At the rev-vdW-DF2//r2SCAN+rVV10 level, the ligand transfer F* + AlCl(CH3)2 → CH3* + AlFCl(CH3), which hands CH3 to a top Si atom (originally bonded to 3 O and 1 F) on amorphous SiO₂ with 4.1 F/nm² (periodic surface cell, 1.45 nm² in area) (remark: not checked against measurements; one patch of a glass that a learned potential made) shows an adsorption energy before reaction (negative if bound) of -0.65 eV, a reaction energy (from the separated reactants to the separated products) of -0.60 eV, a reaction energy (from the separated reactants to the adsorbed products, before desorption) of -1.16 eV and a desorption energy of the gaseous product of 0.56 eV.
According to RPBE//r2SCAN+rVV10, the etch step (*Ge)(*Si)(*SiH)SiH + H2O2(g) → (*Ge)(*SiH)SiH(OH) + *Si(OH) (H2O2 breaking the Si-Si back bond; Ge in place of one of the site's Si neighbours) on Si(100)-(2×1) passivated with one H per dimer atom (two per dimer) (periodic surface cell, 1.18 nm² in area) (remark: not checked against measurements) has an adsorption energy before reaction (negative if bound) of 0.15 eV and a reaction energy (from the separated reactants to the product) of -3.19 eV.
At the ωB97M-V//r2SCAN+rVV10 level, the etch step *Hf + *OH + HF(g) → *Hf-F + H2O(g) (HF turning OH into H2O) on hydroxylated monoclinic HfO2(-111), with 2.3 terminal OH, 2.3 bridging OH and 2.3 H2O per nm² (1.31 nm² cell) (remark: not checked against measurements) shows an adsorption energy before reaction (negative if bound) of -0.71 eV, a reaction energy (from the separated reactants to the separated products) of -0.31 eV, a reaction energy (from the separated reactants to the separated products, at the best site found) of -0.48 eV and a reaction energy (from the separated reactants to the adsorbed products, before desorption) of -1.43 eV.
At the HSE06-D3(BJ)//r2SCAN+rVV10 with a CCSD(T) cluster correction level, the reaction GeCl2(g) + H* → GeHCl2* (insertion in a surface bond) at a surface Ge atom next to Ge on H-covered Si(001)-2×1 (2.36 nm² cell) (remark: not checked against measurements) shows an adsorption energy before reaction (negative if bound) of -0.60 eV and a reaction energy (from the separated reactants to the product) of -1.20 eV.
At the r2SCAN+rVV10 level, the reaction O-H* + MoO2Cl2 → O-MoO2Cl* + HCl (first ligand exchange) on GaAs(110) with OH on every surface Ga and H on every surface As, one per atom (slab model with a 1.35 nm² lateral cell) (remark: not checked against measurements) shows an adsorption energy before reaction (negative if bound) of -1.29 eV, a reaction energy (from the separated reactants to the separated products) of -0.44 eV, a reaction energy (from the separated reactants to the separated products, at the best site found) of -0.59 eV, a reaction energy (from the separated reactants to the adsorbed products, before desorption) of -0.69 eV and a desorption energy of the gaseous product of 0.25 eV.